First-principles data

1. a 2-atom Sb cluster on TiN(111), with a full layer of F in the places of the next N, lowest form found, unreacted with the surface: DFT-PBEsol (remark: the same calculation in r2SCAN+rVV10 missed its lab check; rests on an intact structure that is metastable against reacting with the surface; an idealized termination) E$_b$ = [n E$_{adatom}$/slab − E$_{cluster}$/slab − (n − 1) E$_{slab}$]/n 1.75 eV, dissociation energy for loss of one atom as an isolated adatom 3.51 eV
2. a 6-atom Rh cluster on α-cristobalite SiO2(101) with 4.9 single silanols per nm², lowest form found, unreacted with the surface: HSE06+D3(BJ)//r2SCAN+rVV10 (remark: the same calculation in r2SCAN+rVV10 missed its lab check; may include a change of the surface itself; the intact adatom is only metastable) E$_b$ = [n E$_{adatom}$/slab − E$_{cluster}$/slab − (n − 1) E$_{slab}$]/n 1.61 eV
3. 3-atom Rh nanocluster on W(110) with O occupying threefold hollows in a (2×1) superstructure at 50% of a monolayer, lowest energy found, reactions with the surface allowed: r2SCAN+rVV10 (remark: this method missed its lab check; it reacts with the surface, and a lower structure may well be missing) E$_b$ = [n E$_{adatom}$/slab − E$_{cluster}$/slab − (n − 1) E$_{slab}$]/n 0.25 eV
4. a 2-atom Pd cluster on Si(111), with one CH3 on each top Si atom, lowest form found, unreacted with the surface: r2SCAN+rVV10 (remark: this method missed its lab check; may include a change of the surface itself; an atom lies within the surface; the lowest form lies wholly beneath the top layer; a much lower form may have been missed; rests on an intact structure that is metastable against reacting with the surface; a lower structure may have been missed; the heaped form may be barely stable, or a saddle; the flat form isn't level) E$_b$ = [n E$_{adatom}$/slab − E$_{cluster}$/slab − (n − 1) E$_{slab}$]/n 0.06 eV, dissociation energy for loss of one atom as an isolated adatom 0.11 eV
5. Nb_3 cluster supported on a WS$_2$ monolayer, lowest-energy geometry found, no chemical reaction with the support: rev-vdW-DF2 (remark: the same calculation in r2SCAN+rVV10 missed its lab check; the intact adatom is only metastable; a cluster changed between flat and heaped in this method) E$_b$ = [n E$_{adatom}$/slab − E$_{cluster}$/slab − (n − 1) E$_{slab}$]/n 2.02 eV, dissociation energy for loss of one atom as an isolated adatom 3.31 eV
6. a 2-atom Bi cluster on bare wurtzite ZnO(10-10), lowest form found, unreacted with the surface: DFT-PBEsol (remark: the same calculation in r2SCAN+rVV10 missed its lab check) E$_b$ = [n E$_{adatom}$/slab − E$_{cluster}$/slab − (n − 1) E$_{slab}$]/n 0.84 eV, dissociation energy for loss of one atom as an isolated adatom 1.68 eV, mean adsorption energy per atom relative to free atoms (positive = exothermic) 2.49 eV
7. supported Pd_6 cluster on bare GaAs(110), lowest-energy geometry found, no chemical reaction with the support: HSE06+D3(BJ)//r2SCAN+rVV10 (remark: the same calculation in r2SCAN+rVV10 missed its lab check; an atom lies within the surface; a larger cell may hold a lower, longer shape; rests on an intact structure that is metastable against reacting with the surface) E$_b$ = [n E$_{adatom}$/slab − E$_{cluster}$/slab − (n − 1) E$_{slab}$]/n -0.01 eV, mean adsorption energy per atom relative to free atoms (positive = exothermic) 3.49 eV
8. a 4-atom Co cluster on β-Si3N4(10-10) with 4.5 NH2 and 4.5 NH per nm², lowest form found, unreacted with the surface: r2SCAN+rVV10 (remark: this method missed its lab check; may include a change of the surface itself; an atom lies within the surface) E$_b$ = [n E$_{adatom}$/slab − E$_{cluster}$/slab − (n − 1) E$_{slab}$]/n 1.27 eV, dissociation energy for loss of one atom as an isolated adatom 1.92 eV
9. 6-atom Mo nanocluster on the clean surface of hexagonal La$_2$O$_3$, (0001) orientation, lowest-energy geometry found, no chemical reaction with the support: HSE06+D3(BJ)//r2SCAN+rVV10 (remark: the same calculation in r2SCAN+rVV10 missed its lab check; the flat form isn't level) E$_b$ = [n E$_{adatom}$/slab − E$_{cluster}$/slab − (n − 1) E$_{slab}$]/n 2.37 eV, mean adsorption energy per atom relative to free atoms (positive = exothermic) 3.46 eV, fragmentation energy into adsorbed clusters of 4 and 2 atoms 3.34 eV
10. Re_2 cluster adsorbed on Ti(0001), lowest-energy geometry found, no chemical reaction with the support: DFT-PBEsol (remark: the same calculation in r2SCAN+rVV10 missed its lab check; includes a change of the slab's own moment; the program warned about an electronic state; the slab's magnetism may be an artefact) E$_b$ = [n E$_{adatom}$/slab − E$_{cluster}$/slab − (n − 1) E$_{slab}$]/n 0.12 eV, dissociation energy for loss of one atom as an isolated adatom 0.25 eV, energy per atom above the bulk-metal reference 1.20 eV, mean adsorption energy per atom relative to free atoms (positive = exothermic) 7.59 eV
11. 5-atom Ta nanocluster on a bare rutile TiO$_2$(110) support, lowest-energy geometry found, no chemical reaction with the support: r2SCAN+rVV10 (remark: this method missed its lab check; rests on an intact structure that is metastable against reacting with the surface; depends on the slab's thickness) E$_b$ = [n E$_{adatom}$/slab − E$_{cluster}$/slab − (n − 1) E$_{slab}$]/n 1.29 eV, dissociation energy for loss of one atom as an isolated adatom 1.53 eV, energy per atom above the bulk-metal reference 1.51 eV, mean adsorption energy per atom relative to free atoms (positive = exothermic) 6.79 eV, fragmentation energy into adsorbed clusters of 3 and 2 atoms 2.47 eV